{"compound": "clean wurtzite ZnO(10-10) slab", "system": "ordered monolayer of the carboxylic acid C7H5F9O2 (R-COOH → RCOO* + H*, R = 1H,1H,2H,2H-perfluorohexyl, H* on a surface anion)", "method": "optB88-vdW on rev-vdW-DF2 geometries", "remark": "not checked against measurements; a small difference, which magnifies errors", "ΔE_rxn per additional molecule for a coverage change from 1.99 to 2.39 nm⁻² (exothermic if negative) [eV]": -2.1, "ΔE_rxn per additional molecule for a coverage change from 2.39 to 2.98 nm⁻² (exothermic if negative) [eV]": -3.5}